Calculated properties

intermetallic Ca<sub>4</sub>Ag<sub>3</sub>Sn in R-3m; DFT (r2SCAN); wavelength of the reflectance dip: 470 nm; reflectance at the dip: 36 %
calcium gold aluminum silicide (CaAu<sub>2</sub>Al<sub>4</sub>Si) in P4/nmm; DFT (r2SCAN); wavelength of the reflectance dip: 670 nm; reflectance at the dip: 41 %
intermetallic Ba<sub>3</sub>SrNi in Pm-3m; DFT (r2SCAN); wavelength of the reflectance dip: 480 nm; reflectance at the dip: 51 %
intermetallic Mg<sub>3</sub>TiIr<sub>2</sub> in Fd-3m; DFT (r2SCAN); wavelength of the reflectance dip: 690 nm; reflectance at the dip: 47 %
intermetallic YSc<sub>5</sub>Cu<sub>6</sub> in Immm; DFT (r2SCAN); wavelength of the reflectance dip: 450 nm; reflectance at the dip: 29 %
intermetallic Ca<sub>3</sub>In<sub>2</sub>Sn in Cmmm; DFT (r2SCAN); wavelength of the reflectance dip: 480 nm; reflectance at the dip: 50 %
intermetallic YPt<sub>6</sub>Sn in P4/mmm; DFT (r2SCAN); wavelength of the reflectance dip: 550 nm; reflectance at the dip: 55 %
AuSb<sub>2</sub>P in Cm; DFT (r2SCAN); wavelength of the reflectance dip: 550 nm; reflectance at the dip: 65 %